Simulation summary

## TiZrSnS2Se4 (Cm)
HSE06+D3(BJ) results
remark: doubtful: it includes the strain energy of another functional's geometry
TiSn2S2Se4–TiZr2S2Se4 mixing energy (C2/m endmembers as reference): 14.44 meV atom⁻¹